Computed values

[hybrid DFT (HSE06)] monoclinic As₂Te₃, substitutional titanium impurity at the arsenic site, 4i lattice site, nearest-neighbour shell of 6 Te atoms, mean separation 2.87 Å (remark: this method missed its lab check on levels): zero phonon line (electron capture at charge +1) = 0.42 eV, relaxation energy (electron capture at charge +1) = 0.18 eV, mean phonon energy (electron capture at charge +1) = 16 meV, lower bound on the Huang Rhys factor (electron capture at charge +1) = 10.9, classical barrier to nonradiative capture (electron capture at charge +1) = 0.08 eV, emission peak if radiative (electron capture at charge +1) = 0.24 eV
[DFT (r2SCAN)] amorphous In-Zn-O with In:Zn = 2:1, O atom (bonded to 3 In and 1 Zn; 3.25 Å from the defect) at an O vacancy holding two H (charge 0; as two H on metals; the missing O was bonded to 4 In; nearest metals In at 2.1 Å, In at 2.3 Å, In at 2.4 Å, In at 2.8 Å and Zn at 3.7 Å) (remark: such values missed their lab check; a learned potential made the glass): quadrupole coupling C_Q of ¹⁷O = 2.67 MHz, field-gradient asymmetry η = 0.53
[DFT (PBEsol)] alpha-cristobalite SiO₂ (101) surface carrying 4.9 × 10¹⁴ single silanols/cm², band of the O-H stretch of weakly hydrogen-bonded OH bonded to Si (one mode per cell) at the reacting site before the step Al-O-H* + Hf(NMe2)4 → Al-O-Hf(NMe2)3* + HNMe2 (earlier: AlMe3 monomer binds at O-H and loses Me as CH4, then H2O replaces the grafted group's Me with OH, releasing CH4 (twice)), cell area 1.6 nm²: mean length of the stretching bonds = 0.975 Å
[r2SCAN+rVV10] Sb monomer at a close-packed step on Ni(100): energy at the step's foot relative to the terrace = -0.245 eV
[r2SCAN+rVV10] bare ZrN(100) following fluorine adsorption, 9.5 × 10¹⁴ cm⁻² F added, 0.84 nm² surface cell (remark: a rebuilt layer, which a real surface needn't reach; its electronic state is in doubt): work function = 5.36 eV, change in work function from the unmodified surface = 3.07 eV
[hybrid DFT (HSE06)] interstitial H near the interface of amorphous HfO2 on amorphous Al2O3, 1.1 Å into the amorphous Al2O3 from interface 1, bonded to 1 O at charge +1, bonded to 1 Al + 1 Hf at charge -1 (remark: one site in one model; one charge is only metastable; its depth differs with its charge; this method missed its lab check): transition level above valence band of amorphous HfO2 (+1/0) = 5.54 eV, transition level below conduction band of amorphous HfO2 (+1/0) = 0.02 eV, transition level above valence band of amorphous Al2O3 (+1/0) = 5.65 eV, transition level below conduction band of amorphous Al2O3 (+1/0) = -0.21 eV
[HSE06+D3(BJ)//r2SCAN+rVV10] Sn_6 on Si(100)-(2×1) fully terminated by H at one H per dimer atom, unreacted with the surface (remark: the same calculation in r2SCAN+rVV10 missed its lab check): energy of the heaped or upright form less the flat-lying form = -1.68 eV
[DFT (r2SCAN)] amorphous Ga-Zn-O with Ga:Zn = 1:2, Zn atom (bonded to 4 O; 3.23 Å from the defect) at an O vacancy (charge +2; the missing O was bonded to 4 Zn; nearest metals Zn at 2.4 Å, Zn at 2.5 Å, Zn at 2.7 Å, Zn at 2.8 Å and Zn at 3.2 Å) (remark: such values missed their lab check; a learned potential made the glass): quadrupole coupling C_Q of ⁶⁷Zn = 18.8 MHz, field-gradient asymmetry η = 0.65
[DFT (r2SCAN)] Al-site Si near the a-Al₂O₃/a-InGa₃Zn₂O₈ interface, 1.9 Å into the amorphous Al2O3 from interface 2, at a site bonded to 4 O, Fermi level at the VBM of amorphous InGa3Zn2O8, against Si and fcc Al (remark: one site in one model; not checked against measurements): formation energy (charge +1) = -1.32 eV
[DFT (r2SCAN)] zinc-blende AlAs, complex formed by a hydrogen interstitial and an arsenic vacancy, charge +2, C3v symmetry, local vibrational mode: the highest of 3, mainly a stretch of Al-H: harmonic wavenumber = 1535 cm-1, harmonic wavenumber (64-site cell, one k-point) = 1531 cm-1, harmonic wavenumber (D in place of the defect's H) = 1104 cm-1
[harmonic transition-state theory on r2SCAN+rVV10//rev-vdW-DF2] H₂* dissociation to 2 H* on CHC/Rh(111) at a coverage of 4.0 CHC/nm², surface cell area 1.01 nm² (remark: the same calculation in rev-vdW-DF2 missed its lab check on clean surfaces' barriers; the surface itself rearranges; an adsorbed state may be short-lived; the slab's lower magnetic state isn't used): log10 of the forward rate constant in s⁻¹ (200 °C) = 13.0, log10 of the forward rate constant in s⁻¹ (300 °C) = 13.1, log10 of the forward rate constant in s⁻¹ (400 °C) = 13.1
[HSE06//r2SCAN+rVV10] initially bare Ge(100), with buckled dimers (p(2×2)), after adsorbing 9.4 I per nm², removal of one surface atom as GeI4(g), 1.28 nm² cell (remark: not checked against measurements; a rebuilt layer, which a real surface needn't reach; an upper bound): removal energy (at the easiest site found, with any ligands taken from the surface) = 0.41 eV
[HSE06-D3(BJ)//r2SCAN+rVV10] otherwise H-covered Ge(001)-2×1, reaction B2H6(g) → BH3* + BH3(g) (dissociative adsorption; one BH3 stays on the Ge atom) at the two atoms of one dimer (bare Ge and bare P), 2.56 nm² cell (remark: r2SCAN+rVV10 missed its lab check on barriers; a lower path may exist; no saddle was found; the path ends above the lowest product, and the step's own rise may be far lower): overall barrier (largest rise from any state to a later one, desorption included) = 1.65 eV
[DFT (r2SCAN)] Si on an Al site at the Al-terminated θ-CuAl₂(001)/Ta-terminated WC-type TaN(0001) coincidence interface, solute at its lowest-energy site, one per 1.08 nm², with TaN strained 0.1% and -3.7% to fit a 3:15 surface-cell match at 15° rotation (remark: an idealized interface, with no sites tried inside the TaN): shortest Si-Cu distance from the solute = 2.28 Å, shortest Si-Ta distance from the solute = 2.64 Å, shortest Si-Al distance from the solute = 2.74 Å, Bader charge of the Si solute = -1.17 e, Hirshfeld magnetic moment of the Si solute = 0.00 μB, Voronoi volume of the Si solute = 15.8 Å³
[r2SCAN+rVV10] one Cl atom on free-standing graphene with a divacancy whose 4 rim atoms are replaced by N, at the transition state for passing through (remark: the spin state depends on the k-mesh): net spin moment = 1 μB
[DD-PBE0 on HSE06 geometries] monoclinic HfO2 [P21/c], Ca on Hf's site next to N on O's site, charge 0, spin 1/2, on the O site with 3 Hf at a mean 2.08 Å, about C1 symmetry, nucleus: O with 3 Hf at 2.02 to 2.12 Å, 2.61 Å from the atom with the most spin: isotropic ¹⁷O hyperfine coupling a = -4.26 MHz, axial ¹⁷O hyperfine coupling b (A∥ = a + 2b) = -2.71 MHz, quadrupole coupling eQVzz/h of ¹⁷O = 0.70 MHz, net spin on the atom (in its Voronoi cell) = 0.015 electrons
[harmonic transition-state theory on optB88-vdW//rev-vdW-DF2] elementary step Al(CH₃)I* + * → Al(CH₃)* + I* on Cu(111) (remark: the same calculation in rev-vdW-DF2 missed its lab check on barriers): log10 of the backward rate constant in s⁻¹ (300 °C, per site at unit coverages) = 11.2
[DFT (r2SCAN)] manganese at a Σ5 (001) twist boundary in body-centered cubic molybdenum, substitutional (Mo replaced), solute loading 2.01 atoms per nm² (remark: the functionals differ on the solute's moment): magnetic moment of the Mn solute = 2.81 μB
[DFT (r2SCAN)] AlAs (F-43m) with Mg replacing 3.12% of the Al atoms (6.8×10²⁰ cm⁻³), neutral dopants on a regular lattice, r2SCAN cell of the dopant-free crystal (remark: not checked against measurements): change from spin-orbit coupling in the Fermi level's depth in the band (undoped host with as many holes in rigid bands) = 0.077 eV
[DFT (r2SCAN)] rhombohedral LaAlO3 [R-3c], Bi on La's site (remark: this charge state isn't settled): distance from the Bi atom to its nearest neighbour, O (charge -2) = 2.52 Å, displacement of the Bi atom from the lattice site (charge -2) = 0.07 Å
[rev-vdW-DF2] Si₃H₈* scission to SiH₃SiH₂SiH₂* + H* on Si-terminated PtSi (011) (axis convention b < a < c) precovered by 5.1 F nm⁻², surface cell area 1.58 nm² (remark: this method missed its lab check on clean surfaces' barriers; any barrier to entering the layer is left out): energy of the transition state relative to the gas-phase reactant = -0.13 eV
[r2SCAN+rVV10] O2 adsorbed on GaAs(100)-(2×2), ending in As-S pairs, coverage 0.78 per nm², intact (remark: at best metastable, as a reacted form is lower in r2SCAN+rVV10; a bond of the surface opens): shortest bond from adsorbate O to surface Ga = 1.85 Å, shortest bond from adsorbate O to surface As = 1.78 Å, largest change in O-O bond length on adsorption = 0.268 Å
[PBEsol on HSE06 geometries] alpha-Al2O3 [R-3c], Cd on Al's site, charge 0, spin 1/2, about C1 symmetry, nucleus: O with 3 Al at 1.81 to 1.92 Å and 1 Cd at 2.05 Å, 2.81 Å from the atom with the most spin: isotropic ¹⁷O hyperfine coupling a = -4.08 MHz, axial ¹⁷O hyperfine coupling b (A∥ = a + 2b) = -10.7 MHz, quadrupole coupling eQVzz/h of ¹⁷O = 2.09 MHz, net spin on the atom (in its Voronoi cell) = 0.064 electrons
[HSE06 on r2SCAN geometries] amorphous In-Ga-Zn oxide (In:Ga:Zn = 1:1:4), O atom (bonded to 1 In, 1 Ga and 1 Zn; 3.15 Å from the defect) at an O vacancy (charge 0; the missing O was bonded to 3 Zn; nearest metals Zn at 1.6 Å, Zn at 1.7 Å, Zn at 2.1 Å, Zn at 3.0 Å and Zn at 3.0 Å) (remark: such values missed their lab check; a learned potential made the glass): quadrupole coupling C_Q of ¹⁷O = 4.00 MHz